First-principles data

formula, system, method, remark, result
first transition state in the aqueous oxidation of the Si-H bond of Si(GeH3)(SiH3)(OH)-H (a cluster model of SiGe) by peracetic acid, "3 further explicit waters, etchant at 1 mol/L, multistep oxidation; at this point: Si-O forms and 2 H transfers", B3LYP-D4/C-PCM, -, d(Si–H) for the bond to the leaving group 1.487 Å; magnitude of the imaginary frequency ν‡ 507 1/cm; incipient Si–O bond length 2.025 Å; angle between the incoming and leaving groups at the reaction center 75 deg
third transition state in the aqueous cleavage of the Si-H bond of Si(SiH3)(OH)2-H (a cluster model of silicon) by OH⁻, "3 further explicit waters, etchant at 1 mol/L, associative path; at this point: H transfer", B3LYP-D4/C-PCM, -, d(Si–H) for the bond to the leaving group 3.449 Å; magnitude of the imaginary frequency ν‡ 976 1/cm
vapor-phase reaction of the trimethylenemethane complex Ru(TMM)(CO)2 with SiH4 yielding RuH(SiH3)(TMM)(CO)2, tmm: trimethylenemethane, ωB97X-D3(BJ), "a species has a lower, rearranged form; the bond is only partly broken in the product", "r_Si–H (broken bond, product geometry) 1.70 Å; MBO of the broken Si–H bond in the product 0.50; Ru-Si distance in the product (new bond) 2.51 Å; Mayer bond order of the new Ru-Si bond in the product 0.55; Ru-H distance in the product (new bond) 1.65 Å; Mayer bond order of the new Ru-H bond in the product 0.43"
bimolecular gas-phase exchange SiCl4 + SiH(CH3)3 → SiHCl3 + SiCl(CH3)3, -, ωB97X-D3(BJ), -, r_Si–H (new bond in product 1) 1.47 Å; BO_Mayer(Si–H) of the new bond in product 1 0.94; Hirshfeld charge of Si in the first product 0.35 e; d(Si–Cl) of the new bond in the second product 2.08 Å; Mayer bond order of the second product's new silicon–chlorine bond 1.09; Hirshfeld atomic charge of Si in the second reaction product 0.39 e